Relaxed structures from a DFT study of one V atom on free-standing graphene with a six-atom hole (one ring) whose 6 rim atoms each carry one F

They can include metastable forms and reference structures, such as a clean host or a free molecule. Learned potentials proposed many of the starting structures, and made any amorphous part.

A slab (C66F6V, net moment 1 μB), relaxed in r2SCAN+rVV10:
73
Lattice="14.7285 0 0 -7.3642 12.7552 0 0 0 14" pbc="T T F"
F 1.744 1.01 5.524
F 13.186 0.859 6.007
F 7.335 10.991 6.005
C 12.149 1.456 6.599
C 7.333 9.795 6.598
C 2.429 1.405 6.692
C -1.255 7.78 6.742
C 1.194 9.195 6.746
C 11.005 0.702 6.842
C 12.225 2.824 6.841
C -1.258 4.958 6.797
C -2.49 5.656 6.822
C -0.03 5.661 6.798
C -2.486 7.07 6.781
C -0.029 7.078 6.754
C 2.428 7.074 6.804
C -3.712 7.774 6.822
C 1.197 7.782 6.754
C 3.653 7.776 6.828
C -3.701 9.189 6.797
C -1.251 9.194 6.754
C 3.645 9.195 6.78
C 6.108 9.182 6.843
C 8.556 9.177 6.84
C -2.479 9.901 6.798
C -0.028 9.904 6.754
C 2.422 9.903 6.763
C -0.026 11.324 6.804
C 2.421 11.317 6.781
C 1.196 12.034 6.828
C -1.262 3.539 6.885
C 11.015 4.95 6.949
C 1.198 4.963 6.865
C 2.43 5.661 6.876
C 9.793 7.067 6.95
C -4.932 9.895 6.884
C 4.869 9.901 6.87
C -2.469 11.313 6.864
C -1.248 12.033 6.875
C 3.644 12.024 6.87
C 3.667 0.701 6.968
C 6.116 0.692 6.984
C 8.56 0.691 6.957
C 4.89 1.404 7.005
C 7.339 1.401 7.01
C 9.784 1.408 6.973
C 2.439 2.829 6.969
C 4.889 2.825 7.006
C 7.337 2.822 7.049
C 9.784 2.822 7.004
C 1.205 3.548 6.991
C 3.66 3.536 7.005
C 6.109 3.529 7.042
C 8.557 3.531 7.046
C 11.006 3.532 6.97
C 6.111 4.946 7.049
C 8.561 4.945 7.048
C 3.656 4.954 6.984
C 7.335 5.648 7.046
C 4.882 5.658 7.011
C 9.791 5.654 6.999
C 4.877 7.07 6.958
C 7.334 7.065 7.005
C 6.11 7.771 6.974
C 8.56 7.768 6.97
C -3.691 12.028 6.989
C -0.041 2.945 7.107
C -4.837 11.25 7.105
C 4.795 11.273 7.088
F -0.056 1.659 7.664
F -5.958 11.88 7.659
F 5.849 11.881 7.655
V 1.781 1.03 8.476

A slab (C66F6V, net moment 1 μB), relaxed in r2SCAN+rVV10:
73
Lattice="14.7285 0 0 -7.3642 12.7552 0 0 0 14" pbc="T T F"
F 12.951 1.025 5.524
F 1.507 0.874 6.002
F 7.359 11.01 5.999
C 2.546 1.471 6.591
C 7.361 9.812 6.588
C 12.267 1.419 6.693
C -0.005 7.093 6.744
C -1.231 7.797 6.743
C 1.221 7.796 6.732
C -1.228 9.21 6.735
C 1.217 9.209 6.744
C -0.006 9.919 6.743
C 3.69 0.717 6.834
C 2.469 2.84 6.833
C 1.224 4.974 6.79
C -0.004 5.676 6.791
C 2.456 5.672 6.811
C -2.462 7.089 6.793
C 2.452 7.085 6.77
C -3.687 7.792 6.815
C 3.678 7.789 6.81
C -3.679 9.211 6.769
C 3.667 9.205 6.788
C 6.138 9.194 6.83
C 8.586 9.197 6.831
C -2.455 9.919 6.751
C 2.445 9.917 6.79
C -2.454 11.333 6.77
C -0.008 11.34 6.794
C -1.229 12.049 6.816
C 6.135 0.707 6.944
C 1.228 3.555 6.879
C -1.231 4.979 6.859
C 3.68 4.966 6.936
C -2.464 5.676 6.867
C 4.902 7.082 6.935
C 9.817 7.086 6.943
C -4.903 9.917 6.86
C 4.898 9.911 6.876
C 2.435 11.329 6.858
C -3.678 12.04 6.862
C 1.214 12.048 6.867
C 8.578 0.707 6.974
C 11.027 0.716 6.968
C 4.911 1.424 6.96
C 7.355 1.417 6.996
C 9.805 1.42 6.998
C 4.911 2.838 6.989
C 7.358 2.837 7.033
C 9.806 2.84 6.996
C 12.256 2.844 6.968
C 3.689 3.548 6.958
C 6.138 3.547 7.028
C 8.586 3.544 7.027
C -1.239 3.564 6.988
C 11.035 3.551 6.998
C 6.133 4.96 7.03
C 8.584 4.961 7.032
C 11.039 4.969 6.974
C 4.904 5.67 6.983
C 7.36 5.663 7.027
C 9.813 5.674 6.995
C 7.36 7.08 6.988
C 6.134 7.784 6.956
C 8.585 7.787 6.958
C 3.656 12.043 6.987
C 0.008 2.961 7.105
C -4.828 11.289 7.081
C 4.802 11.265 7.102
F 0.024 1.676 7.662
F -5.882 11.897 7.651
F 5.924 11.893 7.658
V 12.916 1.043 8.476

A slab (C66F6V, net moment 1 μB), relaxed in r2SCAN+rVV10:
73
Lattice="14.7285 0 0 -7.3642 12.7552 0 0 0 14" pbc="T T F"
F 1.546 0.895 6.067
F 13.184 0.885 6.059
F 7.356 10.975 6.06
C 2.592 1.496 6.822
C 12.133 1.496 6.801
C -1.233 4.982 6.846
C 0 5.679 6.81
C -2.456 7.085 6.828
C 0 7.091 6.766
C -1.229 7.794 6.758
C 1.228 7.794 6.781
C -3.668 9.196 6.845
C -1.224 9.21 6.763
C 1.222 9.209 6.782
C 7.362 9.762 6.804
C -2.446 9.916 6.806
C 0 9.922 6.779
C 2.444 9.915 6.835
C 1.233 4.981 6.872
C -2.462 5.675 6.896
C 2.461 5.675 6.935
C 2.455 7.086 6.866
C -3.682 7.788 6.894
C 3.68 7.786 6.939
C 3.666 9.197 6.885
C -2.433 11.333 6.866
C 0 11.338 6.864
C 2.432 11.331 6.881
C -1.221 12.049 6.93
C 1.218 12.049 6.935
V 0 0.001 6.993
C 3.709 0.713 7.025
C 11.017 0.713 7.011
C 2.472 2.858 7.025
C 12.254 2.857 6.993
C -1.24 3.568 6.984
C 1.237 3.571 7.008
C 6.125 9.185 7.016
C 8.601 9.186 6.997
C -4.894 9.898 6.985
C 4.89 9.898 7.018
C -3.655 12.043 7.005
C 3.653 12.043 7.012
C 6.144 0.706 7.122
C 8.584 0.706 7.117
C 11.029 3.56 7.139
C 3.681 4.97 7.128
C 11.044 4.968 7.084
C 4.901 7.082 7.124
C 9.824 7.08 7.084
C 8.596 7.773 7.141
C 4.929 1.423 7.175
C 7.362 1.417 7.189
C 9.796 1.423 7.157
C 4.917 2.84 7.228
C 9.808 2.841 7.2
C -0.004 2.991 7.192
C 3.695 3.558 7.176
C 8.592 4.962 7.248
C 4.907 5.67 7.197
C 9.818 5.67 7.157
C 7.363 7.076 7.203
C 6.13 7.776 7.162
C -4.775 11.258 7.19
C 4.772 11.261 7.21
C 7.363 2.834 7.266
C 6.139 3.546 7.274
C 8.587 3.546 7.256
C 6.134 4.962 7.27
C 7.363 5.664 7.257
F -0.007 1.776 7.934
F -5.83 11.862 7.932
F 5.83 11.871 7.941

A slab (C66F6V, net moment 3 μB), relaxed in r2SCAN+rVV10:
73
Lattice="14.7285 0 0 -7.3642 12.7552 0 0 0 14" pbc="T T F"
F 11.66 0.132 5.094
F 14.392 0.409 5.782
V 12.816 0.088 6.411
F 1.619 0.825 7.208
F 7.442 11.062 7.182
C 4.848 11.348 7.538
C 7.39 9.807 7.637
C 12.212 1.416 7.696
C 6.14 9.193 7.713
C 4.908 9.941 7.672
C 3.645 12.025 7.818
C 11.009 0.714 7.885
C 2.583 1.453 7.864
C 12.265 2.807 7.911
C -1.223 4.956 7.913
C -2.455 5.661 7.945
C 0.005 5.661 7.932
C -2.452 7.077 7.949
C 0.006 7.08 7.947
C 3.691 9.219 7.867
C 2.453 9.914 7.93
C -1.23 3.54 7.958
C 1.23 3.537 8.026
C 11.048 3.527 8.037
C 1.231 4.957 7.964
C 11.051 4.951 8.038
C 2.463 5.667 8.02
C 2.463 7.083 7.979
C 4.912 7.084 8.022
C -3.676 7.784 7.984
C -1.22 7.786 7.956
C 1.23 7.787 7.959
C 3.69 7.796 7.96
C 6.141 7.789 7.951
C 8.593 7.78 8.049
C -3.669 9.205 8.007
C -1.218 9.198 8.016
C 1.228 9.201 7.979
C 8.595 9.194 7.96
C 0.004 9.908 8.033
C 2.43 11.326 7.957
C 9.795 1.415 8.07
C 2.479 2.828 8.067
C 9.814 2.827 8.107
C 4.913 5.671 8.147
C 9.826 5.661 8.096
C 7.365 7.082 8.052
C 9.827 7.074 8.059
C -4.895 9.913 8.088
C -2.445 9.909 8.051
C -2.443 11.322 8.117
C -0.003 11.329 8.107
C 1.214 12.039 8.094
C 3.714 0.709 8.182
C 8.579 0.7 8.162
C -0.004 2.904 8.152
C 3.696 3.542 8.217
C 8.591 3.542 8.197
C 3.688 4.963 8.152
C 6.143 4.96 8.205
C 8.593 4.957 8.166
C 7.368 5.664 8.155
C -3.662 12.03 8.201
C -1.221 12.04 8.168
C 6.146 0.699 8.283
C 4.926 1.42 8.305
C 7.365 1.411 8.267
C 4.92 2.836 8.282
C 7.369 2.834 8.268
C 6.147 3.547 8.273
C -4.825 11.277 8.364
F -0.034 1.647 8.602
F -5.887 11.876 8.906

A slab (C66F6V, net moment 3 μB), relaxed in r2SCAN+rVV10:
73
Lattice="14.7285 0 0 -7.3642 12.7552 0 0 0 14" pbc="T T F"
F 0.778 0.504 5.349
F 13.207 0.87 6.154
F 7.296 11.063 6.176
C 7.36 9.803 6.685
C 12.182 1.48 6.753
C -1.205 7.799 6.826
C 1.244 7.792 6.848
C -3.662 9.234 6.812
C -1.201 9.212 6.813
C 1.241 9.207 6.829
C 8.612 9.217 6.795
C -2.426 9.928 6.818
C 0.022 9.92 6.824
C -4.881 9.969 6.767
C -4.836 11.372 6.809
C -1.212 4.982 6.933
C -2.445 5.687 6.931
C 0.02 5.671 6.927
C -2.442 7.099 6.869
C 0.019 7.09 6.856
C 2.474 7.078 6.905
C -3.666 7.811 6.878
C 3.696 7.785 6.92
C 3.686 9.206 6.878
C 6.145 9.196 6.943
C 2.466 9.917 6.852
C -2.402 11.339 6.879
C 0.031 11.343 6.878
C 2.464 11.333 6.872
C -3.617 12.043 6.917
C -1.182 12.054 6.935
C 1.246 12.055 6.913
V 1.108 0.006 7.001
C 6.182 0.713 7.04
C 8.611 0.712 7.048
C 11.042 0.724 6.982
C 12.269 2.851 6.983
C -1.219 3.571 7.034
C 1.245 4.96 7.01
C 11.06 4.981 7.048
C 2.476 5.665 6.997
C 4.919 7.079 7.04
C 7.384 7.095 7.048
C 9.841 7.102 6.979
C 6.151 7.785 7.042
C 8.609 7.807 6.969
C 4.904 9.916 6.99
C 3.677 12.043 6.985
C 3.748 0.724 7.079
C 4.962 1.428 7.106
C 7.395 1.424 7.088
C 9.828 1.434 7.09
C 7.387 2.847 7.142
C 9.83 2.849 7.111
C 8.605 3.56 7.134
C 11.05 3.56 7.088
C 3.699 4.955 7.1
C 6.16 4.968 7.145
C 8.608 4.974 7.118
C 4.923 5.667 7.104
C 7.383 5.677 7.113
C 9.838 5.688 7.064
C 2.529 1.395 7.192
C 2.484 2.798 7.226
C 4.938 2.839 7.163
C 3.702 3.534 7.173
C 1.248 3.55 7.192
C 6.164 3.555 7.159
C 4.816 11.286 7.22
C -0.004 2.965 7.3
F -0.071 1.707 7.813
F 5.837 11.895 7.826
F -6.595 12.266 8.651
